Crystal & Case & Theory & Remark & non-dissociative adsorption energy (negative if bound) [eV] \\
\hline
a-HfO$_{2}$ with a surface OH coverage of 6.7 per nm² & tetraisopropoxohafnium adsorbed on a full inhibitor layer of bis(dimethylamino)dimethylsilane (bound by SiMe2(NMe2)2 + H* → SiC4H12N* + C2H7N; 1.7 per nm²), less one molecule per cell,, 1.19 nm² cell & ωB97M-V//r2SCAN+rVV10 & not checked against measurements; crowded by its periodic images; includes a rearrangement of the surface; one patch of a glass that a learned potential made & -1.90 \\